Computed values

With RPBE, we obtain for O diffusion along the coincidence interface of Ru(0001) with O-terminated α-quartz SiO2(0001) (matched at 13:4 surface cells, rotated by 13.9°, SiO2 strained by -0.9% and -0.9%) (remark: the same calculation in r2SCAN missed its lab check; an idealized interface; some host atoms leave their sites in the lowest form) an energy of interstitial O above the most favourable O configuration there of 0.00 eV.